Calculated properties

When a neutral Ti-on-Mg antisite in MgTi3Co4 (space group R-3m) (32-atom cell, from the pure elements) is calculated with PET-OMat-S (machine-learned potential), the formation energy is -0.6 eV.

When a substitutional germanium impurity at the silicon site in rhombohedral Pd3Ca2Si (space group R-3m) (1 in every 4 substituted) is calculated with PBEsol, the density of states within about 0.4 eV of the Fermi level is 0.370 states/eV per atom.

We ran MACE-MPA-0 (machine-learned potential) on TiNi2CuAl2 (space group Amm2) and found that its shear modulus (Hill average) is 32.01 GPa, its Young's modulus (Hill average) is 89.47 GPa, its Poisson's ratio (Hill average) is 0.397, its longitudinal speed of sound in a polycrystal is 5.565 km/s, its transverse speed of sound in a polycrystal is 2.297 km/s and its elastic Debye temperature is 330.0 K.

When a neutral zirconium antisite on the hafnium site (site 3 of 3) in monoclinic ZrHf6N7 (space group C2/m) (pure-element reservoirs, 42-atom supercell) is calculated with r2SCAN, the formation energy is -0.2 eV.

We ran MACE-MPA-0 (machine-learned potential) on orthorhombic Rh5VTi6 (space group Cmmm) and found that its formation energy is -0.7 eV per atom.

When orthorhombic V16ON (space group Cmmm) is calculated with LDA (remark: doubtful: it includes the strain energy of another functional's geometry), the energy of mixing from V8O and V8N in the P42/mnm structure is -0.340 meV/atom.

When the (110) surface of LaAgInGa (space group F-43m) (12.6 Å film) is calculated with PBEsol, the surface energy is 0.8 J/m².

When a neutral vacant bismuth site (site 2 of 2) in orthorhombic Sc5SbBi4 (space group Immm) (pure-element reservoirs, 30-atom supercell) is calculated with MACE-MPA-0 (machine-learned potential), the formation energy is 2.4 eV.

When AgAu3Hg4SeS3 (space group P1) is calculated with PET-MAD-S 1.6 (machine-learned potential), the bulk modulus is 29 GPa.

We ran SCAN+rVV10 on the tetragonal Sn2YMg (100) surface (space group I4/mmm) (film 6.8 angstroms in thickness) (remark: doubtful: it includes the strain energy of another functional's geometry) and found that its surface energy is 0.9 J/m².

We ran rVV10 on rhombohedral Mn3CrTe8 (space group R-3m) and found that its magnetic moment is 1.0 μB per atom.

When the monoclinic ZnNi8Ir2 (001) surface (space group C2/m) (film 10.9 angstroms in thickness) is calculated with HSE06, the density of states within about 0.2 eV of the Fermi level is 0.251 states/eV per atom, the spin polarisation near the Fermi level is -7.74 % and the largest spin moment on one atom is 1.112 μB.

We ran r²SCAN+rVV10+SOC on monoclinic MoVPtSe6 (space group Cm) and found that its volume is 20 Å³ per atom.

We ran PET-OMat-S+D3(BJ) (machine-learned potential) on monoclinic GeSSe (space group P21/c) and found that its volume is 25 Å³ per atom.

We ran PET-OMat-S (machine-learned potential) on tetragonal Mo2AlTaNb4 (space group P4/mmm) and found that its volume is 17 Å³ per atom.

When a substitutional iridium impurity at the ruthenium site in trigonal Ru2SrO6 (space group P-31m) (1 in every 6 substituted) is calculated with HSE06, the theoretical gap between filled and empty levels is 1.823 eV, the net spin moment of the cell is 1 μB and the largest spin moment on one atom is 1.743 μB.